Computed values

Within DFT-LDA, BaGe2Se8Sr3 [Pm] (remark: doubtful: it includes the strain energy of another functional's geometry) is found to have an energy of mixing from Ba2GeSe4 and Sr2GeSe4 in the P21/m structure of 9.804 meV/atom. BaGeSe4Sr [Pm] was studied in DFT (PBEsol) (remark: doubtful: the cell and its end members may not have kept one structure), where its energy of mixing from Ba2GeSe4 and Sr2GeSe4 in the P21/m structure equals 7.572 meV/atom.